Simulation summary

Crystal; Case; Theory; Result
SiO₂ (CFI framework, T = 455 K, p = 4 bar); pure SF₆ gas; PBE-D4; "heat of adsorption Q_ads 40.6 kJ/mol; guest diffusion barrier 0.964 RT"
AlPO₄ with ATO topology at 345 K and 8 bar; pure CF₄ gas; r²SCAN-D4; heat of adsorption Q_ads 33.3 kJ/mol